We ran HSE06 + SOC on valence-band holes in CaAuScSe3 in P21/m and found that its thermopower S with 1e+21 carriers/cm³ at 600 K is 4 μV K⁻¹.
When CrMnRuSi in I-4m2 is calculated with r2SCAN, the saturation magnetic polarisation Js is 0.18 T and the spin polarization ratio at the Fermi level is -39 %.
We ran HSE06 on Au at an interstitial site in amorphous hafnium-silicon-oxygen (16.7 at.% Hf, 16.7 at.% Si and 66.7 at.% O) (remark: this method failed its lab check; a learned potential made the glass) and found that its standard deviation of the (+2/+1) charge transition level above the VBM across sites is 0.19 eV, its standard deviation of the (+1/0) charge transition level above the VBM across sites is 0.20 eV, its standard deviation of the (0/-1) charge transition level above the VBM across sites is 0.19 eV and its standard deviation of the (+1/-1) charge transition level above the VBM across sites is 0.13 eV.
We ran r2SCAN+U on Bi2MnTeO8 in C2/m and found that its logarithmic volume derivative of the magnetic moment is 0.33 and its bulk modulus (K) is 122 GPa.
When an As vacancy defect in SrCaMgSbAs in Cmc21 is calculated with DD-RSH-CAM, the (2+/+) double donor level above the valence band is 0.24 eV, the (2+/+) double donor level below the conduction band is 1.46 eV, the (+/0) donor level above the valence band is 1.36 eV and the (+/0) donor level below the conduction band is 0.34 eV.
We ran r2SCAN+rVV10 on C18H12Br2MnN6 in P-1 and found that its Néel point is 0.17 K.
We ran r2SCAN + SOC on Pd2MnAl in P4/mmm and found that its orbital contribution to the Mn magnetic moment with spins oriented along the c axis is 0.010 μ_B and its Mn orbital moment for magnetization along the a axis is 0.012 μ_B.
We ran r2SCAN on Ba4RhSb in C2/c and found that its rhodium electric field gradient (Vzz) is 6.35 ×10²¹ V/m², its Rh quadrupolar asymmetry parameter ηQ is 0.04, its antimony electric field gradient (Vzz) is 6.05 ×10²¹ V/m², its Sb quadrupolar asymmetry parameter ηQ is 0.78, its modulus of the antimony nuclear quadrupole coupling e²Qq/h is 79.5 MHz and its highest Sb NQR frequency is 21.8 MHz.
We ran r2SCAN on BaCoIrP2 in I-4m2 and found that its iridium electric field gradient (Vzz) is 4.36 ×10²¹ V/m², its Ir quadrupolar asymmetry parameter ηQ is 0.00, its modulus of the iridium nuclear quadrupole coupling e²Qq/h is 86.0 MHz and its highest Ir NQR frequency is 43.0 MHz.
When interstitial K in scheelite-type KTcO4 in I41/a (in the growth that favours it most) is calculated with r2SCAN with HSE06 band edges (remark: further charges may be stable), the defect formation energy of the +1 charge state for EF at the valence band edge is -2.41 eV and the defect formation energy of the 0 charge state for EF at the valence band edge is 0.62 eV.
We ran r2SCAN + SOC on VMnAl in P3m1 and found that its orbital contribution to the Mn magnetic moment with spins oriented along the c axis is 0.013 μ_B and its Mn orbital moment for magnetization along the a axis is 0.010 μ_B.
When Sr2HgF6 in Immm is calculated with r2SCAN, the mercury electric field gradient (Vzz) is -1.11 ×10²¹ V/m² and the Hg quadrupolar asymmetry parameter ηQ is 0.90.
We ran HSE06 + SOC on BaAgScSe2S in Cmcm and found that its Seebeck coefficient Sb of the undoped material at 900 K is 63 μV K⁻¹.
We ran HSE06 on HgCrF6 in P-1 and found that its theoretical min. direct gap is 3.00 eV and its theoretical band gap with SOC is 2.89 eV.
When TiRh2Au in P4/mmm is calculated with r2SCAN, the gold electric field gradient (Vzz) is -6.54 ×10²¹ V/m², the Au quadrupolar asymmetry parameter ηQ is 0.00, the modulus of the gold nuclear quadrupole coupling e²Qq/h is 86.5 MHz and the highest Au NQR frequency is 43.2 MHz.
When tungsten dinitride in P6422 is calculated with r2SCAN, the polaronic hole mass is 1.2 m0.